crystal & space group & theory & volume per atom [Å^3/atom] \\
\hline
MnPt5 & Cmmm & DFT (r2SCAN) & 15.1 \\